Relaxed structures from a DFT study of Nb(CH3)3Cl2 adsorbed on Si-terminated NbSi2(10-12) precovered with 9.8 H per nm²

They can include metastable forms and reference structures, such as a clean host or a free molecule. Learned potentials proposed many of the starting structures, and made any amorphous part.

A slab (C3Cl2H24Nb28Si60), relaxed in rev-vdW-DF2 with the first 45 atoms held:
117
Lattice="14.3393 0 0 -4.658 10.7008 0 0 0 27.5" pbc="T T F"
Si 10.837 1.617 6
Si 6.56 2.243 6.037
Si -0.275 5.184 6
Si 9.787 5.81 6.037
Si 2.952 8.751 6
Si -1.325 9.377 6.037
Si 13.782 0.504 6.487
Si 2.67 4.071 6.487
Si 5.897 7.638 6.487
Nb 8.364 0.541 6.881
Si 4.105 1.081 6.863
Nb 11.592 4.108 6.881
Si 7.332 4.648 6.863
Nb 0.479 7.674 6.881
Si 10.559 8.215 6.863
Nb 0.284 2.986 7.313
Nb 3.511 6.553 7.313
Nb 6.738 10.12 7.313
Nb 1.702 0.082 7.744
Nb 4.929 3.648 7.744
Nb 8.156 7.215 7.744
Si 9.119 3.031 7.763
Si -1.993 6.598 7.763
Si 1.234 10.165 7.763
Si 12.238 1.901 8.138
Si 1.126 5.468 8.138
Si 4.353 9.035 8.138
Si 6.803 2.023 8.588
Si 2.526 2.649 8.626
Si 10.03 5.59 8.588
Si 5.753 6.216 8.626
Si -1.082 9.157 8.588
Si 8.981 9.783 8.626
Si 9.748 0.911 9.076
Si -1.364 4.478 9.076
Si 1.863 8.045 9.076
Nb 4.331 0.947 9.47
Si 0.071 1.487 9.451
Nb 7.558 4.514 9.47
Si 3.298 5.054 9.451
Nb 10.785 8.081 9.47
Si 6.525 8.621 9.451
Nb 10.589 3.393 9.901
Nb -0.523 6.96 9.901
Nb 2.704 10.526 9.901
Nb 12.004 0.496 10.305
Si 5.12 3.455 10.332
Nb 0.893 4.045 10.327
Nb 4.116 7.61 10.315
Si -2.821 10.578 10.296
Si 8.358 7.005 10.382
Si 8.209 2.275 10.702
Si 11.442 5.84 10.714
Si 0.338 9.391 10.695
Si 6.013 5.99 11.131
Si 9.218 9.567 11.144
Si 12.85 3.072 11.204
Si 1.709 6.603 11.193
Si 4.94 10.184 11.154
Si 2.711 2.405 11.254
Si -2.074 8.436 11.59
Si 5.719 1.355 11.66
Si 8.946 4.858 11.737
Nb 3.578 4.965 12.001
Nb 6.765 8.562 11.997
Si 2.518 8.996 12.041
Nb 0.283 1.351 12.091
Si 10.382 1.907 12.057
Si -0.68 5.324 12.221
Nb 3.42 0.131 12.436
Nb 6.477 3.81 12.587
Nb 9.705 7.407 12.698
Nb 7.962 0.777 12.813
Si 12.05 0.296 12.905
Si 1.271 4.099 12.937
Nb 11.162 4.438 12.914
Si 4.315 7.599 12.892
Nb 0.142 7.955 12.97
Si -3.56 9.812 13.119
Si 4.093 2.665 13.238
H 5.016 4.89 13.309
Si 7.109 6.393 13.306
H 8.211 8.538 13.304
Si -2.191 6.806 13.411
H 0.958 2.635 13.549
Si 1.033 10.33 13.509
Si 8.881 2.985 13.623
Si 12.686 2.415 13.703
H 0.302 0.375 13.802
Si 2.351 6.431 13.841
Si 5.183 9.782 13.79
H -2.196 10.118 13.994
H 4.331 0.513 14.072
H 9.095 0.512 14.285
H 0.818 6.797 14.299
H 6.702 0.451 14.441
H -1.217 7.623 14.42
H 0.836 9.008 14.473
H 3.722 2.765 14.693
H 9.766 8.126 14.67
Nb 8.654 5.136 14.877
H 13.157 2.409 15.136
Cl 6.54 3.602 15.21
H 5.516 6.29 15.223
C 6.56 6.637 15.161
H 5.477 9.514 15.243
H 2.673 6.165 15.29
C 9.592 7.159 15.261
Cl 11.038 4.483 15.447
H 6.634 7.714 15.361
H 10.538 7.029 15.806
H 7.062 6.135 16.019
H 8.833 7.535 15.968
C 8.587 4.948 17.123
H 8.837 3.889 17.296
H 7.615 5.138 17.604
H 9.352 5.568 17.61

A slab (C3Cl2H24Nb28Si60), relaxed in rev-vdW-DF2 with the first 45 atoms held:
117
Lattice="14.3393 0 0 -4.658 10.7008 0 0 0 27.5" pbc="T T F"
Si 10.837 1.617 6
Si 6.56 2.243 6.037
Si -0.275 5.184 6
Si 9.787 5.81 6.037
Si 2.952 8.751 6
Si -1.325 9.377 6.037
Si 13.782 0.504 6.487
Si 2.67 4.071 6.487
Si 5.897 7.638 6.487
Nb 8.364 0.541 6.881
Si 4.105 1.081 6.863
Nb 11.592 4.108 6.881
Si 7.332 4.648 6.863
Nb 0.479 7.674 6.881
Si 10.559 8.215 6.863
Nb 0.284 2.986 7.313
Nb 3.511 6.553 7.313
Nb 6.738 10.12 7.313
Nb 1.702 0.082 7.744
Nb 4.929 3.648 7.744
Nb 8.156 7.215 7.744
Si 9.119 3.031 7.763
Si -1.993 6.598 7.763
Si 1.234 10.165 7.763
Si 12.238 1.901 8.138
Si 1.126 5.468 8.138
Si 4.353 9.035 8.138
Si 6.803 2.023 8.588
Si 2.526 2.649 8.626
Si 10.03 5.59 8.588
Si 5.753 6.216 8.626
Si -1.082 9.157 8.588
Si 8.981 9.783 8.626
Si 9.748 0.911 9.076
Si -1.364 4.478 9.076
Si 1.863 8.045 9.076
Nb 4.331 0.947 9.47
Si 0.071 1.487 9.451
Nb 7.558 4.514 9.47
Si 3.298 5.054 9.451
Nb 10.785 8.081 9.47
Si 6.525 8.621 9.451
Nb 10.589 3.393 9.901
Nb -0.523 6.96 9.901
Nb 2.704 10.526 9.901
Nb 12.003 0.49 10.299
Si 5.119 3.46 10.332
Nb 0.892 4.05 10.34
Nb 4.124 7.62 10.316
Si -2.823 10.579 10.297
Si 8.354 7.005 10.385
Si 8.206 2.279 10.713
Si 11.437 5.839 10.713
Si 0.345 9.394 10.678
Si 6.012 6.008 11.142
Si 2.767 2.454 11.188
Si 12.834 3.013 11.165
Si 1.705 6.612 11.222
Si 9.237 9.563 11.154
Si 4.94 10.19 11.176
Si -2.095 8.448 11.596
Si 5.696 1.364 11.668
Si 8.955 4.849 11.748
Nb 3.565 4.979 11.997
Nb 6.787 8.581 12.001
Nb 0.327 1.337 12.098
Si 10.392 1.901 12.079
Si -0.707 5.393 12.119
Si 2.51 8.994 12.059
Nb 3.338 0.182 12.479
Nb 6.485 3.813 12.575
Nb 9.687 7.379 12.704
Nb 7.933 0.77 12.804
Si 12.098 0.404 12.915
Nb 11.208 4.42 12.916
Si 4.269 7.51 12.912
Nb 0.11 7.968 12.932
Si 1.016 3.878 12.985
H 2.007 1.316 13.245
Si 4.105 2.706 13.24
Si -3.616 9.744 13.192
H 5.008 4.86 13.302
Si 7.096 6.399 13.313
H 8.241 8.556 13.309
Si -2.201 6.795 13.421
Si 0.988 10.358 13.496
Si 8.886 2.954 13.634
Si 13.005 2.629 13.735
Si 5.099 9.651 13.79
H 0.196 0.202 13.874
Si 2.006 5.884 13.889
H -2.234 10.033 14.023
H 4.282 0.495 14.115
H 9.073 0.412 14.257
H 0.97 7.025 14.337
H 6.667 0.447 14.442
H -1.216 7.61 14.416
H 0.762 9.033 14.439
H 3.754 2.789 14.7
H 9.756 8.09 14.687
Nb 8.648 5.111 14.858
H 13.256 2.46 15.214
Cl 6.539 3.588 15.186
H 5.511 6.282 15.23
C 6.557 6.622 15.168
H 5.413 9.439 15.249
H 2.398 5.719 15.335
C 9.604 7.117 15.266
Cl 11.019 4.424 15.437
H 6.643 7.695 15.386
H 10.555 6.989 15.804
H 7.061 6.102 16.014
H 8.845 7.471 15.986
C 8.577 4.91 17.108
H 8.82 3.849 17.277
H 7.604 5.103 17.585
H 9.344 5.524 17.601

A slab (C3Cl2H24Nb28Si60), relaxed in rev-vdW-DF2 with the first 45 atoms held:
117
Lattice="14.3393 0 0 -4.658 10.7008 0 0 0 27.5" pbc="T T F"
Si 10.837 1.617 6
Si 6.56 2.243 6.037
Si -0.275 5.184 6
Si 9.787 5.81 6.037
Si 2.952 8.751 6
Si -1.325 9.377 6.037
Si 13.782 0.504 6.487
Si 2.67 4.071 6.487
Si 5.897 7.638 6.487
Nb 8.364 0.541 6.881
Si 4.105 1.081 6.863
Nb 11.592 4.108 6.881
Si 7.332 4.648 6.863
Nb 0.479 7.674 6.881
Si 10.559 8.215 6.863
Nb 0.284 2.986 7.313
Nb 3.511 6.553 7.313
Nb 6.738 10.12 7.313
Nb 1.702 0.082 7.744
Nb 4.929 3.648 7.744
Nb 8.156 7.215 7.744
Si 9.119 3.031 7.763
Si -1.993 6.598 7.763
Si 1.234 10.165 7.763
Si 12.238 1.901 8.138
Si 1.126 5.468 8.138
Si 4.353 9.035 8.138
Si 6.803 2.023 8.588
Si 2.526 2.649 8.626
Si 10.03 5.59 8.588
Si 5.753 6.216 8.626
Si -1.082 9.157 8.588
Si 8.981 9.783 8.626
Si 9.748 0.911 9.076
Si -1.364 4.478 9.076
Si 1.863 8.045 9.076
Nb 4.331 0.947 9.47
Si 0.071 1.487 9.451
Nb 7.558 4.514 9.47
Si 3.298 5.054 9.451
Nb 10.785 8.081 9.47
Si 6.525 8.621 9.451
Nb 10.589 3.393 9.901
Nb -0.523 6.96 9.901
Nb 2.704 10.526 9.901
Nb 12.003 0.484 10.308
Si 5.099 3.443 10.318
Si 8.333 6.983 10.348
Nb 4.124 7.61 10.322
Si -2.823 10.597 10.337
Nb 0.866 4.076 10.37
Si 8.227 2.28 10.716
Si 11.449 5.85 10.704
Si 0.325 9.419 10.692
Si 2.74 2.429 11.147
Si 12.82 3.072 11.209
Si 6.003 5.965 11.188
Si 1.711 6.608 11.165
Si 4.965 10.166 11.171
Si 9.18 9.584 11.381
Si 8.975 4.852 11.645
Si 5.724 1.331 11.651
Si -2.206 8.529 11.676
Nb 0.308 1.413 12.02
Nb 3.558 4.936 12.033
Si 2.511 9.002 12.03
Si -0.672 5.407 12.147
Nb 6.708 8.453 12.08
Si 10.404 1.898 12.156
Nb 3.394 0.259 12.458
Nb 6.585 3.721 12.495
Nb 9.796 7.3 12.498
Nb 7.982 0.762 12.806
Si 12.153 0.181 12.913
Nb 11.149 4.432 12.932
Si 4.194 7.41 12.933
Nb 0.108 7.988 12.866
Si 1.257 3.823 13.005
Si 4.238 2.744 13.144
Si 7.447 6.197 13.196
H 4.701 5.754 13.363
Si -2.173 6.795 13.374
Si -3.603 10.072 13.399
Si 1.038 10.308 13.484
Si 12.761 2.33 13.675
H 0.724 1.108 13.787
Si 8.833 3.027 13.813
Si 2.054 6.435 13.767
H 6.895 7.669 13.807
Si 5.052 9.555 13.805
H 3.609 1.546 14.024
H 5.638 2.868 14.045
H -2.017 10.239 14.018
H 9.179 0.397 14.203
H 0.532 4.199 14.293
H 1.227 7.827 14.346
H 6.721 0.407 14.438
H -1.219 7.541 14.427
H -4.02 9.816 14.808
Cl 9.419 7.612 15.054
H 13.023 2.356 15.16
Nb 8.888 5.259 15.182
H 2.306 6.01 15.188
H 5.301 9.314 15.271
H 6.112 4.37 15.537
Cl 11.367 4.737 15.455
C 8.987 2.731 15.745
H 9.902 2.129 15.863
H 8.096 2.16 16.04
C 6.886 4.897 16.107
H 6.53 5.936 16.255
H 9.096 3.535 16.511
H 6.988 4.433 17.099
C 9.241 5.771 17.355
H 10.206 6.274 17.5
H 8.433 6.458 17.647
H 9.198 4.895 18.021

A slab (C3Cl2H24Nb28Si60), relaxed in rev-vdW-DF2 with the first 45 atoms held:
117
Lattice="14.3393 0 0 -4.658 10.7008 0 0 0 27.5" pbc="T T F"
Si 10.837 1.617 6
Si 6.56 2.243 6.037
Si -0.275 5.184 6
Si 9.787 5.81 6.037
Si 2.952 8.751 6
Si -1.325 9.377 6.037
Si 13.782 0.504 6.487
Si 2.67 4.071 6.487
Si 5.897 7.638 6.487
Nb 8.364 0.541 6.881
Si 4.105 1.081 6.863
Nb 11.592 4.108 6.881
Si 7.332 4.648 6.863
Nb 0.479 7.674 6.881
Si 10.559 8.215 6.863
Nb 0.284 2.986 7.313
Nb 3.511 6.553 7.313
Nb 6.738 10.12 7.313
Nb 1.702 0.082 7.744
Nb 4.929 3.648 7.744
Nb 8.156 7.215 7.744
Si 9.119 3.031 7.763
Si -1.993 6.598 7.763
Si 1.234 10.165 7.763
Si 12.238 1.901 8.138
Si 1.126 5.468 8.138
Si 4.353 9.035 8.138
Si 6.803 2.023 8.588
Si 2.526 2.649 8.626
Si 10.03 5.59 8.588
Si 5.753 6.216 8.626
Si -1.082 9.157 8.588
Si 8.981 9.783 8.626
Si 9.748 0.911 9.076
Si -1.364 4.478 9.076
Si 1.863 8.045 9.076
Nb 4.331 0.947 9.47
Si 0.071 1.487 9.451
Nb 7.558 4.514 9.47
Si 3.298 5.054 9.451
Nb 10.785 8.081 9.47
Si 6.525 8.621 9.451
Nb 10.589 3.393 9.901
Nb -0.523 6.96 9.901
Nb 2.704 10.526 9.901
Nb 12.002 0.494 10.308
Si 5.113 3.456 10.341
Nb 0.893 4.057 10.334
Nb 4.123 7.61 10.309
Si -2.82 10.575 10.312
Si 8.357 7.001 10.385
Si 8.194 2.28 10.708
Si 11.437 5.843 10.714
Si 0.358 9.388 10.667
Si 6.013 5.995 11.139
Si 2.734 2.418 11.189
Si 12.849 3.066 11.205
Si 1.715 6.613 11.173
Si 9.217 9.565 11.15
Si 4.935 10.175 11.161
Si -2.086 8.448 11.604
Si 5.675 1.367 11.707
Si 8.945 4.858 11.746
Si 10.377 1.899 12.05
Nb 3.578 4.963 12.006
Nb 6.762 8.555 12
Si 2.512 8.988 12.024
Nb 0.288 1.343 12.087
Si -0.689 5.354 12.198
Nb 3.338 0.214 12.563
Nb 6.509 3.804 12.569
Nb 9.701 7.395 12.702
Nb 7.947 0.762 12.804
Si 12.03 0.277 12.91
Si 1.278 4.146 12.938
Nb 11.175 4.434 12.906
Si 4.238 7.505 12.909
Nb 0.148 7.958 12.888
Si -3.612 9.781 13.154
Si 4.059 2.691 13.293
H 5.033 4.851 13.296
Si 7.109 6.387 13.315
H 8.211 8.53 13.303
Si -2.175 6.807 13.424
Si 1.024 10.304 13.513
H 0.824 2.731 13.555
Si 8.895 2.958 13.632
H 2.589 1.379 13.71
Si 12.672 2.387 13.7
H 0.237 0.314 13.818
Si 2.081 6.41 13.849
Si 5.093 9.656 13.787
H -2.239 10.045 14.044
H 4.359 0.374 14.172
H 9.103 0.441 14.247
H 6.708 0.398 14.449
H -1.135 7.519 14.43
H 0.897 8.909 14.42
H 9.754 8.112 14.67
H 3.956 2.859 14.781
Nb 8.669 5.121 14.869
H 13.151 2.386 15.131
Cl 6.574 3.588 15.193
H 5.52 6.267 15.23
C 6.563 6.617 15.168
H 5.393 9.437 15.248
H 2.449 6.085 15.28
C 9.587 7.147 15.266
Cl 11.057 4.486 15.438
H 6.635 7.692 15.379
H 10.533 7.03 15.814
H 7.071 6.109 16.019
H 8.823 7.522 15.969
C 8.607 4.925 17.116
H 8.874 3.87 17.287
H 7.632 5.1 17.596
H 9.362 5.557 17.604

A slab (C3Cl2H24Nb28Si60), relaxed in rev-vdW-DF2 with the first 45 atoms held:
117
Lattice="14.3393 0 0 -4.658 10.7008 0 0 0 27.5" pbc="T T F"
Si 10.837 1.617 6
Si 6.56 2.243 6.037
Si -0.275 5.184 6
Si 9.787 5.81 6.037
Si 2.952 8.751 6
Si -1.325 9.377 6.037
Si 13.782 0.504 6.487
Si 2.67 4.071 6.487
Si 5.897 7.638 6.487
Nb 8.364 0.541 6.881
Si 4.105 1.081 6.863
Nb 11.592 4.108 6.881
Si 7.332 4.648 6.863
Nb 0.479 7.674 6.881
Si 10.559 8.215 6.863
Nb 0.284 2.986 7.313
Nb 3.511 6.553 7.313
Nb 6.738 10.12 7.313
Nb 1.702 0.082 7.744
Nb 4.929 3.648 7.744
Nb 8.156 7.215 7.744
Si 9.119 3.031 7.763
Si -1.993 6.598 7.763
Si 1.234 10.165 7.763
Si 12.238 1.901 8.138
Si 1.126 5.468 8.138
Si 4.353 9.035 8.138
Si 6.803 2.023 8.588
Si 2.526 2.649 8.626
Si 10.03 5.59 8.588
Si 5.753 6.216 8.626
Si -1.082 9.157 8.588
Si 8.981 9.783 8.626
Si 9.748 0.911 9.076
Si -1.364 4.478 9.076
Si 1.863 8.045 9.076
Nb 4.331 0.947 9.47
Si 0.071 1.487 9.451
Nb 7.558 4.514 9.47
Si 3.298 5.054 9.451
Nb 10.785 8.081 9.47
Si 6.525 8.621 9.451
Nb 10.589 3.393 9.901
Nb -0.523 6.96 9.901
Nb 2.704 10.526 9.901
Nb 11.998 0.493 10.305
Si 5.084 3.436 10.328
Nb 0.894 4.058 10.303
Si 8.307 7.013 10.326
Nb 4.114 7.626 10.282
Si -2.814 10.567 10.331
Si 8.219 2.287 10.69
Si 11.457 5.859 10.704
Si 0.327 9.426 10.701
Si 2.715 2.41 11.214
Si 12.839 3.054 11.19
Si 5.927 6.004 11.226
Si 1.723 6.618 11.184
Si 9.164 9.553 11.204
Si 4.964 10.193 11.178
Si 8.97 4.88 11.642
Si 5.679 1.35 11.727
Si -2.186 8.463 11.687
Nb 0.276 1.355 12.009
Nb 3.503 4.936 12.027
Si 10.47 1.847 12.123
Si -0.637 5.41 12.131
Nb 6.715 8.475 12.083
Si 2.56 8.999 12.111
Nb 6.597 3.813 12.445
Nb 3.322 0.207 12.516
Nb 9.825 7.354 12.485
Si 12.218 0.19 12.915
Nb 7.963 0.834 12.855
Si 1.129 3.741 12.911
Nb 11.219 4.387 12.855
Si 4.255 7.334 12.876
Nb 0.104 7.956 12.852
Si 7.522 6.272 13.141
Si 4.178 2.747 13.16
Si -3.682 9.909 13.19
Si 8.915 3.167 13.476
Si -2.186 6.717 13.496
Si 1.008 10.292 13.503
Si 1.707 5.95 13.749
Si 4.888 9.517 13.726
Si 12.838 2.348 13.774
H 6.84 7.627 13.827
H 8.933 6.5 14.01
H -2.184 9.995 14.018
H 3.558 1.559 14.063
H 6.861 5.159 14.087
H 10.052 8.7 14.06
H 9.142 0.407 14.244
H 1.282 7.532 14.239
H 12.371 3.91 14.254
H 6.698 0.408 14.443
H 9.934 3.967 14.441
H -1.162 7.517 14.449
H 13.1 2.092 15.236
H 1.979 5.688 15.208
H 5.121 9.227 15.188
H 7.947 9.178 15.514
H 5.229 6.563 15.572
C 7.679 9.519 16.526
H 7.173 10.493 16.463
C 4.958 6.831 16.606
H 3.977 7.325 16.608
Cl 8.045 6.432 16.865
H 8.602 9.622 17.126
H 4.903 5.9 17.2
Nb 6.479 8.042 17.539
Cl 4.934 9.631 18.247
C 6.931 7.644 19.608
H 7.705 6.876 19.726
H 6.004 7.318 20.106
H 7.265 8.584 20.076

A slab (C3Cl2H24Nb28Si60), relaxed in rev-vdW-DF2 with the first 45 atoms held:
117
Lattice="14.3393 0 0 -4.658 10.7008 0 0 0 27.5" pbc="T T F"
Si 10.837 1.617 6
Si 6.56 2.243 6.037
Si -0.275 5.184 6
Si 9.787 5.81 6.037
Si 2.952 8.751 6
Si -1.325 9.377 6.037
Si 13.782 0.504 6.487
Si 2.67 4.071 6.487
Si 5.897 7.638 6.487
Nb 8.364 0.541 6.881
Si 4.105 1.081 6.863
Nb 11.592 4.108 6.881
Si 7.332 4.648 6.863
Nb 0.479 7.674 6.881
Si 10.559 8.215 6.863
Nb 0.284 2.986 7.313
Nb 3.511 6.553 7.313
Nb 6.738 10.12 7.313
Nb 1.702 0.082 7.744
Nb 4.929 3.648 7.744
Nb 8.156 7.215 7.744
Si 9.119 3.031 7.763
Si -1.993 6.598 7.763
Si 1.234 10.165 7.763
Si 12.238 1.901 8.138
Si 1.126 5.468 8.138
Si 4.353 9.035 8.138
Si 6.803 2.023 8.588
Si 2.526 2.649 8.626
Si 10.03 5.59 8.588
Si 5.753 6.216 8.626
Si -1.082 9.157 8.588
Si 8.981 9.783 8.626
Si 9.748 0.911 9.076
Si -1.364 4.478 9.076
Si 1.863 8.045 9.076
Nb 4.331 0.947 9.47
Si 0.071 1.487 9.451
Nb 7.558 4.514 9.47
Si 3.298 5.054 9.451
Nb 10.785 8.081 9.47
Si 6.525 8.621 9.451
Nb 10.589 3.393 9.901
Nb -0.523 6.96 9.901
Nb 2.704 10.526 9.901
Nb 12.002 0.491 10.304
Si 5.082 3.442 10.335
Nb 0.891 4.055 10.297
Si 8.295 6.996 10.332
Nb 4.108 7.624 10.305
Si -2.804 10.574 10.328
Si 8.227 2.293 10.702
Si 11.437 5.855 10.704
Si 0.334 9.41 10.694
Si 2.8 2.476 11.136
Si 12.841 3.04 11.19
Si 5.93 5.986 11.206
Si 1.733 6.621 11.198
Si 9.154 9.534 11.202
Si 4.95 10.182 11.19
Si 5.746 1.311 11.625
Si 8.925 4.886 11.686
Si -2.193 8.471 11.73
Nb 6.726 8.491 12.013
Nb 0.329 1.374 12.072
Si 10.461 1.843 12.121
Nb 3.493 4.898 12.089
Si -0.69 5.451 12.1
Si 2.562 8.998 12.144
Nb 3.287 0.3 12.487
Nb 6.595 3.791 12.472
Nb 9.776 7.323 12.512
Nb 7.982 0.818 12.848
Si 12.247 0.189 12.916
Si 0.99 3.851 12.885
Nb 11.215 4.382 12.852
Si 4.323 7.325 12.91
Nb 0.083 7.982 12.865
Si -3.746 9.796 13.138
H 1.985 1.565 13.157
Si 4.291 2.632 13.248
Si 7.424 6.335 13.186
Si 8.915 3.147 13.495
Si -2.219 6.721 13.521
Si 0.96 10.359 13.51
Si 12.844 2.396 13.769
H 3.598 3.995 13.841
Si 1.719 5.983 13.777
Si 4.941 9.493 13.769
H 5.716 2.923 14.027
H 8.927 6.415 14.012
H 6.803 5.146 14.061
H 9.948 8.629 14.056
H 9.134 0.36 14.254
H 12.378 3.962 14.255
H 1.276 7.566 14.251
H 6.704 0.429 14.431
H 9.941 3.946 14.446
H -1.192 7.542 14.453
H 13.141 2.149 15.226
H 1.961 5.709 15.239
H 5.188 9.236 15.233
Cl -2.58 9.265 16.741
H 0.162 9.273 18.096
H 0.991 0.958 18.328
H 2.753 1.247 18.415
H -0.419 7.622 18.459
H 10.558 7.102 18.583
H 9.438 8.484 18.761
C -0.362 8.655 18.842
C 1.894 0.789 18.934
Nb -2.375 9.38 19.078
C 10.324 7.989 19.192
H 0.191 8.666 19.79
H 1.773 1.251 19.923
H 10.112 7.686 20.226
Cl -2.171 9.465 21.389

A slab (H15Nb27Si60), relaxed in rev-vdW-DF2 with the first 45 atoms held:
102
Lattice="14.3393 0 0 -4.658 10.7008 0 0 0 27.5" pbc="T T F"
Si 10.837 1.617 6
Si 6.56 2.243 6.037
Si -0.275 5.184 6
Si 9.787 5.81 6.037
Si 2.952 8.751 6
Si -1.325 9.377 6.037
Si 13.782 0.504 6.487
Si 2.67 4.071 6.487
Si 5.897 7.638 6.487
Nb 8.364 0.541 6.881
Si 4.105 1.081 6.863
Nb 11.592 4.108 6.881
Si 7.332 4.648 6.863
Nb 0.479 7.674 6.881
Si 10.559 8.215 6.863
Nb 0.284 2.986 7.313
Nb 3.511 6.553 7.313
Nb 6.738 10.12 7.313
Nb 1.702 0.082 7.744
Nb 4.929 3.648 7.744
Nb 8.156 7.215 7.744
Si 9.119 3.031 7.763
Si -1.993 6.598 7.763
Si 1.234 10.165 7.763
Si 12.238 1.901 8.138
Si 1.126 5.468 8.138
Si 4.353 9.035 8.138
Si 6.803 2.023 8.588
Si 2.526 2.649 8.626
Si 10.03 5.59 8.588
Si 5.753 6.216 8.626
Si -1.082 9.157 8.588
Si 8.981 9.783 8.626
Si 9.748 0.911 9.076
Si -1.364 4.478 9.076
Si 1.863 8.045 9.076
Nb 4.331 0.947 9.47
Si 0.071 1.487 9.451
Nb 7.558 4.514 9.47
Si 3.298 5.054 9.451
Nb 10.785 8.081 9.47
Si 6.525 8.621 9.451
Nb 10.589 3.393 9.901
Nb -0.523 6.96 9.901
Nb 2.704 10.526 9.901
Nb 11.995 0.49 10.314
Si 5.093 3.461 10.309
Nb 0.901 4.053 10.344
Si 8.31 6.997 10.325
Nb 4.119 7.627 10.304
Si -2.826 10.567 10.314
Si 8.205 2.292 10.694
Si 11.435 5.836 10.696
Si 0.359 9.393 10.69
Si 9.245 9.598 11.136
Si 2.779 2.46 11.204
Si 12.847 3.011 11.177
Si 6.006 6.037 11.206
Si 1.716 6.633 11.236
Si 4.952 10.182 11.197
Si -2.111 8.417 11.633
Si 5.692 1.362 11.678
Si 8.942 4.905 11.714
Nb 3.564 4.977 12
Nb 0.302 1.326 12.135
Si 10.342 1.929 12.092
Si -0.735 5.463 12.114
Nb 6.815 8.516 12.053
Si 2.591 8.99 12.131
Nb 6.566 3.796 12.398
Nb 3.331 0.19 12.478
Nb 9.76 7.407 12.46
Nb 11.2 4.4 12.82
Si 12.081 0.498 12.942
Nb 7.938 0.862 12.873
Si 4.44 7.476 12.9
Nb 0.11 7.976 12.931
Si 0.936 3.898 12.985
H 2.01 1.355 13.235
Si 7.406 6.137 13.239
H 8.44 8.614 13.213
Si 4.167 2.737 13.257
H 4.959 4.499 13.345
Si -3.643 9.685 13.26
Si 0.98 10.357 13.483
Si 8.911 3.294 13.624
Si -2.294 6.742 13.562
Si 5.318 9.966 13.782
H 0.193 0.221 13.861
Si 12.997 2.748 13.864
Si 1.967 5.865 13.888
H -2.233 10.037 14.012
H 4.276 0.488 14.116
H 9.093 0.617 14.334
H 0.976 7.05 14.342
H -1.208 7.609 14.405
H 0.728 9.043 14.443
H 6.664 0.429 14.45
H 3.922 2.778 14.738
H 5.512 9.562 15.217
H -0.946 2.38 15.279
H 2.351 5.697 15.335
